First-principles data

* trigonal Cd2PCl in P3m1, (11-20) surface plane, 4.3 Å film: DFT (PBE) valence band maximum below the vacuum level 5.69 eV
* trigonal Ge5Si in P3m1, (11-20) surface plane, 4.0 Å film, hydrogen-capped: RPBE valence band maximum below the vacuum level 4.91 eV